First-principles data

With PBEsol, we obtain for YNi4As2 (space group P42/mnm, tetragonal) a V/N of 13.6 A^3/atom.

With r²SCAN, we obtain for Pd5Sn (space group Cmme, orthorhombic) a V/N of 15.6 A^3/atom.

Calculations on Cs2N3Br (space group P4/mbm, tetragonal) with HSE06 yield a V/N of 28.8 A^3/atom.

With PET-OMat-S (machine-learned potential), we obtain for Ru2RhAl3 (space group P-3m1, trigonal) a V/N of 13.5 A^3/atom.